We ran rev-vdW-DF2 on phosphorus (Cmce) (black-phosphorus-type structure, axes a < c < b, in shear on (010) along [101], other stresses relaxed) (remark: the same calculation in r2SCAN+rVV10 missed its lab check) and found that its ideal shear strength (first maximum of the true stress) is 0.76 GPa.
When Sn5Cu6 (C2/c) (η′-phase structure, axes b < c < a, β = 98°, in shear on (110) along [-110], other stresses relaxed) is calculated with RPBE (remark: the same calculation in r2SCAN missed its lab check; earlier instabilities weren't tested), the ideal shear strength (first maximum of the true stress) is 4.57 GPa.
We ran GGA-PBEsol on rhodium silicide (P2_13) (B20 structure, in shear on (001) along [100], other stresses relaxed) (remark: the same calculation in r2SCAN missed its lab check) and found that its ideal shear strength (first maximum of the true stress) is 12.3 GPa.
We ran GGA-PBEsol on CdSe (P63mc) (wurtzite structure, in shear on (0001) along [1-100], other stresses relaxed) (remark: the same calculation in r2SCAN missed its lab check) and found that its ideal shear strength (first maximum of the true stress) is 2.13 GPa.
We ran RPBE on RuSi (Pm-3m) (under a constant hydrostatic tension of 2 GPa, in shear on (110) along [001], other stresses relaxed, stress and strain counted from the hydrostatic state) (remark: not checked against measurements; in r2SCAN an instability sets in before the peak) and found that its ideal shear strength (first maximum of the true stress) is 13.7 GPa and its γ_eng at τ_peak is 28 %.
When sodium chloride (Fm-3m) (in shear on (111) along [11-2], other stresses relaxed) is calculated with GGA-PBEsol (remark: the same calculation in r2SCAN missed its lab check; in r2SCAN an instability sets in before the peak), the ideal shear strength (first maximum of the true stress) is 4.68 GPa.
When barium fluoride (Fm-3m) (fluorite-type structure, in shear on (111) along [11-2], other stresses relaxed) is calculated with GGA-PBEsol (remark: the same calculation in r2SCAN missed its lab check; in r2SCAN an instability sets in before the peak; the crystal gives way abruptly), the ideal shear strength (first maximum of the true stress) is 8.42 GPa.
When Al3Ni2 (P-3m1) (D513 structure, in shear on (11-20) along [0001], other stresses relaxed) is calculated with r²SCAN (remark: this method missed its lab check; the indices depend on the axes' setting, which may be turned 180° about c from the usual one), the ideal shear strength (first maximum of the true stress) is 14.4 GPa and the ratio of ideal shear strength to shear modulus is 0.139.